| Crystal | Space group | System | Theory | Electronic DOS in a window of about ±0.2 eV centered on the Fermi energy [states/eV per atom] |
|---|---|---|---|---|
| rhombohedral Mg$_{2}$Ga | R32 | - | SCAN+rVV10 | 0.332 |
| hexagonal Rh$_{2}$Sn$_{3}$(11$\bar{2}$0) surface | P6$_{3}$/mmc | 8.3 Å film | DFT (r2SCAN) | 0.550 |